Computed values

r²SCAN ΔSCF on r²SCAN+rVV10 geometries gives a surface Ru atom (bonded to 6 Al and 4 Ru, and to N and O of the adsorbate; level with the adsorbate-free surface's top heavy atom) beside reacted NO (split into N (on Al and Ru) and O (on Al and Ru)) on bare RuAl(110) (coverage 1.00 per nm²) (remark: its lab check passed, but had no case like this; other products may be lower) a core-level Ru 3d5/2 binding-energy shift (relative to the substrate's own line) of 0.72 eV, an initial-state part of the Ru 3d5/2 shift (relative to the substrate's own line) of 0.82 eV and a final-state (screening) part of the Ru 3d5/2 shift (relative to the substrate's own line) of -0.10 eV.